According to HSE, Nb replacing Al (Nb<sub>Al</sub>) in YAl<sub>3</sub>N<sub>4</sub> (Cm, no. 8) (ordered alloy, Wyckoff position 2a, coordinated by 4 N at an average distance of 1.95 Å) has a zero phonon line (hole capture at charge +1) of 2.43 eV, a relaxation energy (hole capture at charge +1) of 0.79 eV, a mean phonon energy (hole capture at charge +1) of 77 meV, a lower bound on the Huang Rhys factor (hole capture at charge +1) of 10.3, a classical barrier to nonradiative capture (hole capture at charge +1) of 0.84 eV and an emission peak if radiative (hole capture at charge +1) of 1.63 eV.
At the r²SCAN level, an In atom (with a share of the trapped electrons; neighbours O at 2.11, 2.19 and 2.19 Å; nearest metal Zn at 2.60 Å; 2.87 Å from the defect) at interstitial H (charge -1; as a hydroxyl; nearest metals Ga at 2.5 Å, Zn at 2.7 Å, Ga at 2.8 Å, Zn at 2.9 Å and In at 2.9 Å) in amorphous multicomponent oxide with In, Ga and Zn cations in a mole ratio of 1:3:6 (remark: such values missed their lab check, which had only other elements; a learned potential made the glass; metals trap two of the electrons, and in HSE06 such forms are almost never as stable as charge +1; includes a lasting rearrangement of the glass) shows a quadrupole coupling C_Q of ¹¹⁵In of -378 MHz and a field-gradient asymmetry η of 0.29.
According to r²SCAN, oxygen vacancy in amorphous Sn–Zn–O (Sn:Zn = 1:1) (electron chemical potential at the CBM, ½O<sub>2</sub> as the reservoir) (remark: a learned potential made the glass; not checked against measurements) has a standard deviation over sites of the formation energy (charge +2) of 0.69 eV.
According to optB86b-vdW on r²SCAN geometries, Nb vacancy migration in NbSi<sub>2</sub> (P6<sub>2</sub>22, no. 180) (diffusion of the material's own atoms) (remark: not checked against measurements; an upper bound; activation energies built on it missed their lab check) has a migration barrier (along [001]) of 4.57 eV and a upper bound on the migration barrier (in all three dimensions) of 4.81 eV.